First-principles data

formula & space group & system & method & remark & diffusion activation energy at the equilibrium vacancy concentration under Ti-rich conditions [eV] & diffusion activation energy at the equilibrium vacancy concentration under Si-rich conditions [eV] \\
\hline
titanium monosilicide & No. 62 & vacancy-mediated molybdenum diffusion, on the Ti site, paired with a V_Ti, axes b < c < a, rich limits from the pure elements or spontaneous vacancy formation, competing phases ignored & optB86b-vdW on r2SCAN geometries & the same calculation in r2SCAN missed its lab check; diffusion in real samples may be far faster & 6.75 & 5.20 \\